Compound & Symmetry & System & Theory & Remark & Result \\
\hline
amorphous Ga2O3 (a-Ga2O3) & - & O atom (bonded to 3 Ga at 1.90 to 1.93 Å) (the higher in coupling of 2 such), defect-free, melt-quenched sample 2 & HSE06 on r2SCAN geometries & such values missed their lab check; a learned potential made the glass & ¹⁷O quadrupole coupling constant (C_Q) 6.55 MHz \\
bare (101)-oriented anatase TiO2 substrate & - & ordered monolayer of the carboxylic acid C5H10O2 (R-COOH → RCOO* + H*, R = butyl, H* on a surface anion), molecular coverage 5.17 nm⁻², 2 per periodic cell & rev-vdW-DF2 & this kind of calculation missed its lab check; protons moved, so the layer isn't quite the equation's product & SAM thickness (uncoated surface's top atom to molecules' top atom, H atoms excluded) 7.1 angstrom \\
amorphous In2O3 (a-In2O3) & - & O atom (bonded to 4 In; 3.01 Å from the defect) at interstitial H (charge +1; as a hydroxyl; nearest metals In at 2.6 Å, In at 2.8 Å, In at 2.9 Å, In at 3.2 Å and In at 3.3 Å) & LAK on r2SCAN geometries & such values missed their lab check; a learned potential made the glass & ¹⁷O quadrupole coupling constant (C_Q) -2.30 MHz \\
non-crystalline LaAlO3 & - & reaction La-O + HF → La-F + H-O of one molecule with one La-O bond, one reaction site selected for a low transition state, bond length 2.53 Å, 6 O on the attacked La, 1 Al and 3 La on the leaving O, angles to that bond at O of 96°, 98° and 174° & PBE0-D3(BJ) on r2SCAN+rVV10 geometries & the same calculation in r2SCAN+rVV10 missed its lab check on reaction energies; a learned potential made the glass; other bonds change too; the search is unsure in glasses with a metal; the molecule falls apart with no barrier; the attacked bond doesn't fully break & ΔrE relative to the infinitely separated molecule and glass, negative if exoergic -1.97 eV \\
reaction 3 RhCl(PF3)2(g) + 11/6 Si3H8(g) → Rh3Si4(s) + 6 PF3(g) + 3/2 SiCl2(g) + 22/3 H2(g) & - & - & ωB97M(2) with measured sublimation enthalpies and rev-vdW-DF2's formation energy of the solid & the same calculation in ωB97M-V missed its lab check & change in enthalpy on reaction, ΔH, at 298 K -6.93 eV \\
amorphous indium-zinc oxide (1:5 In:Zn) & - & Zn atom (bonded to 4 O; 3.89 Å from the defect) at an O vacancy (charge +2; the missing O was bonded to 4 Zn; nearest metals Zn at 1.9 Å, Zn at 2.0 Å, Zn at 2.1 Å, Zn at 2.5 Å and Zn at 2.9 Å) & r²SCAN & not checked against measurements; a learned potential made the glass; without the cell's charged background, about 0.2 eV higher per unit of positive charge; with the core hole its sign may differ & initial-state contribution to the Zn 1s binding energy shift from the average over Zn atoms in the defect-free film 0.17 eV; Zn 1s binding energy shift without final-state effects, relative to the same atom in the absence of the defect -0.08 eV \\
wurtzite Al0.67Sc0.33N doped with 16.7% Lu on the cation sites & - & zero pressure, one Al24Sc16Lu8N48 SQS & GGA-PBEsol & - & c-axis longitudinal acoustic velocity with piezoelectric stiffening 6.62 km s⁻¹ \\
the gas-phase dissociative electron attachment e⁻ + TiOF2 → TiOF + F⁻ & - & - & B2GP-PLYP-D3(BJ)//ωB97X-D3(BJ) & not checked against measurements & thermochemical reaction threshold ΔE(0 K) 3.09 eV \\
P42/mnm phase of SnO2 containing 1.1×10²¹ niobium atoms per cm³ in place of 4.17% of its tin atoms & - & non-SOC calculation, ordered array of neutral impurities, host at its undoped r2SCAN lattice constants & LAK on r2SCAN geometries & the same calculation in HSE06 missed its lab check; dopant states pin the Fermi level, so the carrier count is an estimate & Fermi level position above the VBM 2.664 eV; energy upshift ΔE of the fundamental absorption edge 0.513 eV \\
amorphous InGaZnO4 (a-InGaZnO4) & - & Zn atom (bonded to 4 O and 1 H; to 3 O without the defect; 2.02 Å from the defect) at an O vacancy holding one H (charge +1; as H on metal; the missing O was bonded to 1 Ga and 2 Zn; nearest metals Zn at 1.9 Å, Zn at 2.1 Å, Ga at 2.1 Å, Zn at 2.8 Å and In at 3.3 Å) & HSE06 on r2SCAN geometries & such values missed their lab check; a learned potential made the glass; includes a lasting rearrangement of the glass & ⁶⁷Zn quadrupole coupling C_Q (eQV_zz/h) 18.1 MHz \\
monoclinic HfO2 & - & P_O, O site in a shell of 3 Hf, mean radius 2.08 Å, charge states 0 and -1 with net moments of 1 μB and 0 μB respectively & HSE & one charge is never the lowest (negative U); the host also self-traps holes; from an extrapolated curve; such barriers missed their lab check, and real ones can be far lower & classical barrier to hole trapping by the defect in charge state -1, from configuration-coordinate curves 1.80 eV \\
dissociation of [Fe(C6H5N3)(H2O)5]³⁺ into [Fe(C6H5N3)(OH)(H2O)4]²⁺ and H⁺ in water & - & ligand, in any protonation state: benzotriazole & r2SCAN-D4/SMD//B3LYP-D4 with 12 explicit outer waters & the same calculation in ωB97M-V/SMD missed its lab check; the method's mean absolute error on like measurements is 2.6 log units; a structure keeps a stray imaginary mode & pKa (25 °C) 0.1 \\
silicon (100) surface in the 2×1 reconstruction with one chlorine atom bonded to each dimer atom & - & O atom (bonded to 2 Si of the surface) of reacted H2O2 (split into H2O (with no bond to the surface) and O (on Si)), adsorbate coverage of 0.85 per nm² & r2SCAN ΔSCF on r2SCAN+rVV10 geometries & other products may be lower & O 1s XPS peak position on a binding-energy scale zeroed at the adsorbate-free surface's vacuum level and calibrated with one measured line 537.01 eV \\
Au3Zn & Cmce & r2SCAN structure, axes c < b < a & GGA-PBEsol & - & areal ballistic conductance for transport normal to the (111) plane 0.396 ×10¹⁵ S/m² \\
gaseous GaHEt2 & - & name: diethylhydridogallium & B2GP-PLYP-D3(BJ)//ωB97X-D3(BJ) & - & VIE 9.07 eV \\
wurtzite AlN with 25% Y on the cation sublattice, the Y atoms occupying only every other basal plane & - & Al36Y12N48 periodic cell, no epitaxial constraint, relaxed lattice & LDA & the same calculation in r2SCAN+rVV10 missed its lab check & kt² 9.1 % \\